B2 CoHf(110) surface, 4.5 Å film
functional: PBE
mean nearest-neighbour (NN) spacing: 2.495 Å
geometric slab thickness excluding atomic radii: 2.236 Å
minimum interatomic distance: 2.495 Å

magnesium difluoride, (100) surface slab, about 9 Å thick, with Cl for the outermost F
functional: HSE06@PBE
calculated minimum direct band gap: 4.688 eV

AlGaIn3N8Y3 in Cm, no. 8
functional: LDA
remark: doubtful: the cell and its end members may not have kept one structure
energy of mixing ΔE_mix (reference states: Y3In3Al2N8 and Y3In3Ga2N8, both in space group Cm): -2.180 meV/atom

BiNaO6TiZr in Cm, no. 8
functional: MACE-MPA-0 (machine-learned potential)
K0: 56 GPa

tricobalt boride(100) surface in Pnma, no. 62, 7.6 Å film
functional: r²SCAN
E_vac − EF: 4.5 eV

Sn2WCrS8 in Pmm2, sheet, 2 layers
functional: rev-vdW-DF2
remark: doubtful
E_vac − EF: 3.9 eV

B1 aluminium arsenide(110) surface, 13.0 Å film
functional: WC
remark: doubtful: it includes the strain energy of another functional's geometry
surface energy per unit area: 0.8 J/m^2

CdZnSnGeO6 in R3, Sb substituting for Sn, 1 in 4
functional: PBE
unit cell dimension a: 5.329 Å
unit cell dimension c: 15.58 Å
average bond length at the dopant site (6 nearest neighbors): 2.053 Å
relative change in volume per atom: 0.700 %

HfSnTe8Zr2 in P2/m, no. 10, atomically thin sheet, 1 layer
functional: PBE+D3(BJ)
E_vac − EF: 5.1 eV

Si2TiZr in P21/m, no. 11
functional: LDA
D(E) averaged from about 0.2 eV below to about 0.2 eV above EF: 0.289 states/eV per atom

rock-salt strontium monoxide in Fm-3m, no. 225, N-for-O substitution, 1 in 16
functional: MACE-MPA-0 (machine-learned potential)
energy of substitution: 5.3 eV

Mg2SnS4 in Pnma, Au substituting for Mg (site 1 of 2), 1 in 8
functional: HSE06@PBE
remark: doubtful
calculated largest energy gap near the Fermi level: 0.809 eV
measured: undoped Mg2SnS4 (orthorhombic, Pnma): band gap 2.05 eV (approximate)